| formula | symmetry | method | result |
|---|---|---|---|
| Gd2SnI2 | P-3m1 | r2SCAN+rVV10 | electron DOS effective mass 1.1 m_e; effective density of states for electrons at room temperature 2.8e+19 cm^-3; energy offset of the next same-spin conduction band 1.03 eV; mh* 0.92 m_e; valence-band density-of-states effective mass 2.0 m_e; 300 K effective density of valence-band states NV 7.1e+19 cm^-3 |
| CrCoNi2 | I-4m2 | r²SCAN | mean atomic spin moment of chromium including its induced spin density 2.54 Bohr magnetons; mean atomic spin moment of cobalt including its induced spin density 1.93 Bohr magnetons |
| Zr₃PtO | Cmcm | r²SCAN | computed band-gap energy (incl. SOC) 0.00 eV |
| KIO2F2 | Pca21 | HSE | computed band gap 5.71 eV |
| YAuSnSe3 | Pnma | r2SCAN+rVV10 | electron DOS effective mass 0.87 m_e; effective density of states for electrons at room temperature 2e+19 cm^-3; energy offset of the second conduction band from the first 0.00 eV; mh* 0.45 m_e; valence-band density-of-states effective mass 0.48 m_e; 300 K effective density of valence-band states NV 8.4e+18 cm^-3 |
| CaTiO₃ | Cmcm | r²SCAN | mh* along c 1.2 m_e; hole effective mass along the b axis 1.4 m_e; hole effective mass along a 12 m_e |
| Ni₂Pt₆Au | C2/m | r²SCAN | ρ × λ (worst axis) 52.5 ×10⁻¹⁶ Ω m² |
| ordered W₁.₅Mo₁.₅Al | R32 | r²SCAN | ρ × λ (worst axis) 13.7 ×10⁻¹⁶ Ω m² |